Calculated properties

When Hf4TiCN4 (R3m, no. 160) is calculated with GGA-PBE (remark: doubtful: it includes the strain energy of another functional's geometry), the formation energy is -1.56 eV/atom. When LuYIn4Ga2 (Pmm2, no. 25) is calculated with vdW-DF-C09, the formation energy is -0.45 eV/atom. When SmLaFe2Sn4 (Cmcm, no. 63) is calculated with GGA-PBE, the formation energy is -0.30 eV/atom. We ran GGA-PBEsol on Eu3Ni4In4 (I-43m, no. 217) and found that its formation energy is -0.36 eV/atom. We ran PBE+D3 on In7AlP7As (Pm) and found that its formation energy is -0.30 eV/atom. We ran MACE-MPA-0+D3(BJ) (machine-learned potential) on BaCaTi2O6 (I-42m) and found that its formation energy is -3.31 eV/atom. When AgBiAsI (R3m, no. 160) is calculated with PBE+D3(BJ), the formation energy is -0.17 eV/atom. When ordered Cd0.5Zn0.5O (P3m1, no. 156) is calculated with RPBE, the formation energy is -1.26 eV/atom.